DFT results

Crystal; Symmetry; Theory; Computed least direct gap [eV]
LiB2F7; P21; PBE; 8.69